{"formula": "5-atom Mg cluster on CH3-covered Si(111) with full coverage of one CH3 on each top-layer Si atom", "case": "most stable configuration found, no reaction with the surface", "xc": "r2SCAN+rVV10", "remark": "this method missed its lab check; a larger cell may hold a lower, longer shape", "energy gain per atom on clustering of isolated adatoms (positive if clustering is favorable) [eV]": 0.42, "binding energy of one atom to the rest of the adsorbed cluster, relative to an isolated adatom (positive if bound) [eV]": 0.46, "E/atom above the bulk metal [eV]": 1.29, "binding energy per atom relative to free atoms (positive = bound) [eV]": 0.53, "fragmentation energy into adsorbed clusters of 3 and 2 atoms [eV]": 1.27}